| Crystal | Method | Remark | Forward activation barrier from the adsorbed reactant [eV] |
|---|---|---|---|
| the reaction Ru(C2H5)Cp(CO)* → Ru(C2H5)(Cp)* + CO* on Ru(10-15) | r²SCAN+rVV10//rev-vdW-DF2 | the same calculation in rev-vdW-DF2 missed its lab check; the barrier may be far too high, as the path may not begin at the reactant's lowest pose | 0.60 |